{"formula": "Ga dangling bond with three N back-bonds and added SH near the SiO₂ interface on the polar faces of GaN", "case": "d = 0.7 Å into GaN, interface 1: Ga-polar GaN(0001)/SiO₂", "xc": "DFT-HSE06", "remark": "one site in one model; the site was built around H, so may be tight; a lower structure may be missing; the passivant also bonds to other atoms; its depth differs with its charge; not checked against measurements", "passivation reaction energy (negative if exothermic) exchanging atoms with orthorhombic S8 and H2 molecules (Fermi level at mid-gap of GaN) [eV]": -0.26, "defect passivation reaction energy from H₂S evolving 1/2 H₂, exothermic negative, EF at midgap of GaN [eV]": 0.17}
{"formula": "Si dangling bond (backed by two Si and one Ge) with added SH near the interface of SiO2 on Si0.5Ge0.5(001) strained to Si", "case": "Si₀.₅Ge₀.₅ side of interface 2, d = 0.8 Å", "xc": "DFT-HSE06", "remark": "one site in one model; the site was built around H, so may be tight; a lower structure may be missing; its depth differs with its charge; not checked against measurements", "passivation reaction energy (negative if exothermic) exchanging atoms with orthorhombic S8 and H2 molecules (Fermi level at mid-gap of Si0.5Ge0.5) [eV]": -0.99, "defect passivation reaction energy from H₂S evolving 1/2 H₂, exothermic negative, EF at midgap of Si₀.₅Ge₀.₅ [eV]": -0.57}